Calculated properties

According to LAK, Al₄NPAs₂ (P3m1, No. 156) (on the lattice of Ga4NPAs2) has a calculated energy band gap of 0.38 eV. According to DFT-LDA, LuLiO₂ (I4₁/amd, No. 141) (+1.5% biaxial strain in the (110) plane) has a hole conductivity effective mass (directional harmonic mean) of 0.999 m_0. According to GGA-PBEsol, Ga₄InAs₄Sb (Cm, No. 8) has a mean atomic volume of 24.9 Å³/atom. At the M11 level, Ba2Ge2AsP3 (C2) (+0.8% uniaxial strain along [001]) shows a calculated energy band gap of 4.65 eV.